Calculations on NbHfN2 in #51 with PET-OMat-S (machine-learned potential) yield a heat of formation of -1.4 eV/atom.